{"compound": "interstitial F at the Σ3 (112)[1-10] symmetric tilt grain boundary in L12 Al3Sc", "system": "0.61 solute atoms per nm²", "method": "PBEsol", "remark": "not checked against measurements", "segregation energy from the same sort of site in bulk Al3Sc (negative if bound) (most stable site) [eV]": -1.03}